DFT results

MgZnO<sub>2</sub> in P3m1, neutral missing zinc atom (V<sub>Zn</sub>), 36-atom cell; DFT-PBEsol; net spin magnetisation per cell: 2 μB; maximum atom-resolved spin moment: 0.253 μB
ScInN<sub>2</sub> in R-3m, (11-20) facet, 14.8 Å film; DFT-r2SCAN; surface energy γ: 2.29 J/m^2
wurtzite AlN in P6<sub>3</sub>mc, phosphorus atom occupying a nitrogen lattice site (P<sub>N</sub>), 1 in 18; DFT-PBE; lattice parameter along the a axis: 3.169 Å; length of lattice vector c: 5.091 Å; average of the 4 shortest interatomic distances from the doping site: 2.212 Å; volume change per atom: 4.140 %
Ge<sub>2</sub>BiSbTeSe<sub>4</sub> in Cm; PET-MAD-S 1.6 (machine-learned potential); volume per atom: 29.4 Å3/atom